1. C<sub>6</sub>Ti<sub>5</sub>Zr (space group P-3m1), neutral V<sub>Ti</sub> (site 2 of 3), 48-site supercell: DFT (PBEsol) (remark: doubtful: the cell's symmetry or starting geometry may have kept it from a lower structure) DOS near E<sub>F</sub> (about ±0.4 eV) 0.246 states/eV per atom
2. AsGeLa<sub>4</sub>S<sub>2</sub> (space group P2/m), neutral As<sub>S</sub> (site 1 of 2), relative to the pure elements, supercell of 32 atoms: MACE-MPA-0 (machine-learned potential) ΔE<sub>f</sub> 1.48 eV